Calculated properties

## trigonal IrCdRbCl$_{6}$ (space group No. 149)
HISS results
incompressibility: 19 GPa

## tetragonal ScLi$_{2}$BS$_{4}$ (space group No. 82)
HSE06 hybrid DFT results
theoretical band gap E$_{g}$: 3.47 eV

## monoclinic Bi$_{2}$Ba$_{2}$O$_{2}$Te$_{3}$ (space group No. 12)
r2SCAN-L results
volume: 30.6 Å^3/atom

## orthorhombic Al$_{3}$RhCo$_{2}$ (space group No. 65)
r2SCAN meta-GGA results
DOS within ~0.2 eV of E$_{F}$: 0.360 states/eV per atom